1. indium zinc oxide (amorphous, 2 In per 1 Zn), Zn atom (neighbours O at 1.88, 1.91, 2.03 and 2.17 Å; nearest metal In at 3.05 Å; 3.6 Å from the defect) at an O vacancy (charge +2; the missing O was bonded to 3 In; nearest metals In at 2.1 Å, In at 2.5 Å, In at 2.8 Å, Zn at 3.0 Å and Zn at 3.3 Å): HSE06 on r2SCAN geometries (remark: such values missed their lab check; a learned potential made the glass; includes a lasting rearrangement of the glass; the sign means little, as η is near 1) C_Q (e²qQ/h) of ⁶⁷Zn 27.7 MHz, quadrupolar asymmetry 0.95
2. amorphous In-Zn oxide (In:Zn = 1:5), Zn atom (bonded to 4 O; 3.53 Å from the defect) at interstitial H (charge -1; as a hydroxyl; nearest metals Zn at 2.3 Å, Zn at 2.3 Å, Zn at 2.5 Å, Zn at 2.5 Å and In at 2.6 Å): LAK on r2SCAN geometries (remark: such values missed their lab check; a learned potential made the glass; it may ionize in a larger cell; metals trap two of the electrons, and in HSE06 such forms are almost never as stable as charge +1) C_Q (e²qQ/h) of ⁶⁷Zn 33.8 MHz
3. amorphous Ga-Zn oxide (Ga:Zn = 1:1), Zn atom (bonded to 4 O at 1.94 to 2.05 Å), defect-free, quenched sample 5: r²SCAN (remark: such values missed their lab check; a learned potential made the glass) C_Q (e²qQ/h) of ⁶⁷Zn 7.0 MHz, quadrupolar asymmetry 0.86
4. amorphous Ga-Zn oxide (Ga:Zn = 1:5), Zn atom (bonded to 4 O; 3.14 Å from the defect) at an O vacancy holding one H (charge +1; as H on metal; the missing O was bonded to 4 Zn; nearest metals Zn at 1.8 Å, Zn at 1.9 Å, Zn at 2.6 Å, Zn at 2.7 Å and Zn at 3.1 Å): HSE06 on r2SCAN geometries (remark: such values missed their lab check; a learned potential made the glass) C_Q (e²qQ/h) of ⁶⁷Zn 29.2 MHz
5. amorphous In-Zn oxide (In:Zn = 1:3), Zn atom (bonded to 4 O; 3.64 Å from the defect) at interstitial H (charge +1; as a hydroxyl; nearest metals Zn at 2.3 Å, Zn at 2.5 Å, In at 2.6 Å, In at 2.9 Å and Zn at 2.9 Å): LAK on r2SCAN geometries (remark: such values missed their lab check; a learned potential made the glass; includes a lasting rearrangement of the glass) C_Q (e²qQ/h) of ⁶⁷Zn 17.1 MHz
6. amorphous phase of In-Ga-Zn-O with 1:3:6 cation stoichiometry, Zn atom (bonded to 4 O; 3.29 Å from the defect) at an O vacancy (charge +2; the missing O was bonded to 2 Ga and 1 Zn; nearest metals Ga at 1.6 Å, Ga at 2.0 Å, Zn at 2.4 Å, Ga at 3.3 Å and Zn at 3.3 Å): LAK on r2SCAN geometries (remark: such values missed their lab check; a learned potential made the glass; includes a lasting rearrangement of the glass) C_Q (e²qQ/h) of ⁶⁷Zn 30.8 MHz
7. gallium zinc oxide (amorphous, 1 Ga per 2 Zn), Zn atom (bonded to 5 O; 3.78 Å from the defect) at interstitial H (charge -1; as a hydroxyl; nearest metals Ga at 2.3 Å, Zn at 2.4 Å, Ga at 2.6 Å, Ga at 2.7 Å and Zn at 2.8 Å): r²SCAN (remark: such values missed their lab check; a learned potential made the glass; it may ionize in a larger cell; metals trap two of the electrons, and in HSE06 such forms are almost never as stable as charge +1) C_Q (e²qQ/h) of ⁶⁷Zn 13.4 MHz, quadrupolar asymmetry 0.46
8. indium zinc oxide (amorphous, 1 In per 2 Zn), Zn atom (bonded to 4 O; 3.50 Å from the defect) at an O vacancy holding one H (charge +1; as H on metal; the missing O was bonded to 2 In and 1 Zn; nearest metals Zn at 1.8 Å, In at 2.0 Å, In at 2.3 Å, In at 3.2 Å and Zn at 3.5 Å): HSE06 on r2SCAN geometries (remark: such values missed their lab check; a learned potential made the glass) C_Q (e²qQ/h) of ⁶⁷Zn -24.5 MHz